First-principles data

According to r²SCAN, the Cu impurity in a Σ3 [1-10](112) symmetric tilt boundary of FCC Al (on Al sites, solute coverage 1.28 atoms/nm²) (remark: the solute changed the boundary's structure) has a nearest-neighbor Cu-Al distance (shortest) of 2.61 Å and a Δδn (normal expansion, relative to clean GB) of -0.34 Å.